According to r2SCAN+rVV10, EtSH adsorbed on Ge(111), with one Cl on each top Ge atom (non-dissociative adsorption, θ = 0.80 nm⁻²) has a shortest nonbonded distance from S of the adsorbed species to Cl of the substrate surface of 3.48 Å.